DFT results

1. Ni5Cu (P-6m2), +1.5% biaxial strain in the (0001) plane, other dimensions held: DFT-LDA ΔE vs. the undeformed cell 8.105 meV atom⁻¹, average in-plane stress (σxx + σyy)/2 (tensile > 0) 7.725 GPa